We ran RPBE//rev-vdW-DF2 on the reaction MoO2Cl2* → MoOCl2* + O* on Mo(110) (remark: this method puts whole depositions too far uphill) and found that its Δ$_r$E for separately adsorbed species is -0.53 eV.

We ran RPBE//rev-vdW-DF2 on HCl* → Cl* + H* on Si-terminated tetragonal MoSi$_2$(112) (remark: not checked against measurements) and found that its Δ$_r$E for separately adsorbed species is -1.74 eV.

When the reaction MoOCl4 → MoOCl3* + Cl* on Cu2O(100) with 5.6 bridging OH per nm² (a model of copper's native oxide) (1.43 nm² cell) is calculated with HSE06-D3(BJ)//r2SCAN+rVV10 (remark: not checked against measurements), the reaction energy to the adsorbed products, relative to the separated reactants is -2.25 eV.

When C2(ads) → 2 C(ads) on Al$_3$Ti(110) (Al termination) is calculated with RPBE//rev-vdW-DF2 (remark: not checked against measurements), the Δ$_r$E for separately adsorbed species is 0.84 eV.

We ran r2SCAN+rVV10 on the reaction [C2H3O2]* + Hf(NMe2)4 → NMe2* + [C2H3O2]Hf(NMe2)3* (Hf(NMe2)4 = tetrakis(dimethylamido)hafnium) at a full inhibitor layer of acetic acid (bound by AcOH + OH* → C2H3O2* + H2O; 4.1 per nm²) on amorphous MoO3 with 4.1 OH per nm² (a model of molybdenum's native oxide) (1.46 nm² cell) (remark: not checked against measurements; a structure isn't fully relaxed; one patch of a glass that a learned potential made; the reference layer relaxed to a lower form) and found that its reaction energy to the adsorbed products, relative to the separated reactants is -1.36 eV.

When the W(110) surface reaction step WOF$_4$(s) + BH$_2$(s) → WOF$_3$(s) + BH$_2$F(s), with (s) denoting an adsorbed surface species is calculated with RPBE//rev-vdW-DF2 (remark: this method puts whole depositions too far uphill), the Δ$_r$E for separately adsorbed species is -0.69 eV.

We ran HSE06-D3(BJ)//r2SCAN+rVV10 on the etch step (*O)SiF3 + ClF3(g) → *OClF2 + SiF4(g) (ClF3 breaking the last Si-O back bond; once the site has reacted with 1 HF) on amorphous SiO$_2$ slab carrying 4.1 F atoms per nm² of surface (Si site with initial Si-F bond lengths of 1.56, 1.57 and 1.57 Å and Si-O of 1.61 Å, cleavage of the 1.61 Å bond, 1.45 nm² surface cell) (remark: not checked against measurements; one patch of a glass that a learned potential made; one site of one small amorphous model; other bonds change too; the surface is metastable, as it has a lower form) and found that its reaction energy from separated reactants to separated products is 0.09 eV and its reaction energy before product desorption (relative to isolated reactants) is -0.26 eV.

We ran HSE06-D3(BJ)//r2SCAN+rVV10 with a ωB97M-V cluster correction on the etch step (*Si)2(*SiH)GeH + H(g) → (*Si)(*SiH)GeH2 + *Si• (H• breaking the Ge-Si back bond, from the Ge side) on Si$_{0.5}$Ge$_{0.5}$(100)-(2×1) with one H per dimer atom (initial bond lengths at one Ge site: Ge–H 1.54 Å, Ge–Si 2.40, 2.41, 2.44 Å, cell area 1.22 nm²) (remark: not checked against measurements; one random arrangement of the alloy) and found that its ΔE from the separated reactants to the product is -0.83 eV.

When the elementary step CH$_3$C* + * → CH$_2$C* + H* on Mo$_5$Si$_3$(110) with Si termination is calculated with r2SCAN+rVV10//rev-vdW-DF2 (remark: not checked against measurements), the Δ$_r$E for separately adsorbed species is -0.02 eV.

We ran r2SCAN+rVV10//rev-vdW-DF2 on the reaction Ir(PF3)2* → Ir(PF3)* + PF3* on Si-terminated IrSi(011) (axes b < a < c) (remark: this method puts whole depositions too far uphill) and found that its Δ$_r$E for separately adsorbed species is 0.65 eV.

We ran RPBE//r2SCAN+rVV10 on the reaction GeH2(g) → GeH2* (addition to dangling bonds; the Ge atom bridges the two sites) at the two atoms of the upper terrace's last dimer (bare Si and bare Si) on otherwise H-covered Si(001)-2×1 with rebonded SB steps (4.73 nm² cell) (remark: not checked against measurements) and found that its ΔE$_{rxn}$ from the separated reactants to the product is -2.51 eV.

When the surface step AlH$_2$(N(CH$_3$)$_3$)* → AlH(N(CH$_3$)$_3$)* + H* on the Al/Co-terminated CoAl(110) surface is calculated with rev-vdW-DF2 (remark: this method puts whole depositions too far uphill), the Δ$_r$E for separately adsorbed species is -0.37 eV.

When the reaction RuCp2 → C10H9Ru* + H* (by C-H scission, with the H going to the surface's N; RuCp2 = bis(cyclopentadienyl)ruthenium) at a full inhibitor layer of 3-hexyne (bound by hexyne → C6H9* + ½ H2; 2.8 per nm²) on bare TiN(100) (1.78 nm² cell) is calculated with r2SCAN+rVV10 (remark: not checked against measurements; a spectator ligand has slipped on or left its metal), the reaction energy to the adsorbed products, relative to the separated reactants is 2.33 eV.

We ran rev-vdW-DF2 on the dissociation step *Ru(C₂H₄)F₄ → *RuF₄ + *C₂H₄ on the (0001) facet of Ru (remark: this method puts whole depositions too far uphill) and found that its Δ$_r$E for separately adsorbed species is -0.28 eV.

When Co(CH$_2$CHCH)(CO)$_3$(ads) → Co(CO)$_3$(ads) + CH$_2$CHCH(ads) on mixed-terminated (Co/Si) CoSi(100) is calculated with r2SCAN+rVV10//rev-vdW-DF2 (remark: this method puts whole depositions too far uphill; the slab's lower magnetic state isn't used), the Δ$_r$E for separately adsorbed species is -0.92 eV.

We ran r2SCAN+rVV10//rev-vdW-DF2 on the elementary step HCOOH* + * → CHOH* + O* on Rh(111) (remark: not checked against measurements; the slab's lower magnetic state isn't used) and found that its Δ$_r$E for separately adsorbed species is 0.12 eV.